{"formula": "H2O adsorbed on bare Si(111), with adatoms and rest atoms (2×2)", "case": "coverage 0.65 per nm², intact", "xc": "RPA+rSE@PBEsol//r²SCAN+rVV10", "remark": "this method missed its lab check", "adsorption energy (negative if bound) [eV]": -0.35}